Calculations on tetragonal Cu1 Ga1 Hg2 Se4 in I-42m with the study of doping limits (r²SCAN, against HSE06's band edges) yield an n-type Fermi-level limit below EC of -0.36 eV and a p-type pinning level E_pin − E_VBM of 0.28 eV.